Q: What does DFT (PBEsol) give for tetragonal PrPd2O4 (I4_1/a) (remark: 4f moments left out; the magnetic order is undecided)?
A: The net moment is 0.0 μB/atom.